Calculated properties

1. ordered Mg0.8Cd0.2Se(11-21) surface (#156): r2SCAN+rVV10 (remark: may be polar) surface energy 0.63 J/m^2
2. NaAg4Ga2 (I4/mmm), (110) surface: r2SCAN (remark: perhaps lowered by a distortion) surface energy 0.72 J/m^2
3. Cl4GaLi(110) surface (#14): r2SCAN surface energy 0.08 J/m^2
4. Ga7Li2(02-21) surface (#160): r2SCAN (remark: may be polar) surface energy 0.85 J/m^2
5. Fe3GeZr2(10-11) surface (#194): r2SCAN surface energy 2.29 J/m^2
6. Se2TeTl(1-11) surface (#2): r2SCAN+rVV10 surface energy 0.26 J/m^2
7. Al2Se2Te(100) surface (#109): r2SCAN+rVV10 surface energy 0.69 J/m^2
8. HoO12Y7(010) surface (#24): r2SCAN surface energy 2.39 J/m^2
9. Ge3SbTe5Tl(11-20) surface (#160): r2SCAN+rVV10 surface energy 0.44 J/m^2
10. K3SiTe3(010) surface (#12): r2SCAN+rVV10 surface energy 0.30 J/m^2
11. DyZn (Pm-3m), (111) surface: r2SCAN surface energy 1.29 J/m^2
12. CsH2O3P(10-2) surface (#14): r2SCAN surface energy 0.20 J/m^2
13. GePdSc(20-21) surface (#189): r2SCAN surface energy 1.44 J/m^2
14. CaMgF4 (P21/c), (001) surface: r2SCAN surface energy 0.74 J/m^2
15. pyrite-type MgTe2(210) surface: r2SCAN surface energy 0.40 J/m^2
16. In4PtY(100) surface (#63): r2SCAN surface energy 0.91 J/m^2
17. trirutile CuO6Ta2(110) surface: r2SCAN surface energy 0.99 J/m^2
18. Mg3TcN4 (Pmn21), (001) surface: r2SCAN surface energy 1.23 J/m^2
19. Ge2LaNi5(012) surface (#71), spin-unpolarized: r2SCAN surface energy 1.54 J/m^2
20. GeN2Ti3(10-10) surface (#194): r2SCAN surface energy 1.60 J/m^2
21. MgZr2(10-14) surface (#166): r2SCAN+rVV10 surface energy 1.61 J/m^2
22. AuBaSn3(112) surface (#107): r2SCAN surface energy 0.48 J/m^2
23. LuCd4O(BO3)3 (Cm), (20-1) surface: r2SCAN surface energy 0.73 J/m^2
24. Ga3Nb5(211) surface (#140): r2SCAN surface energy 2.39 J/m^2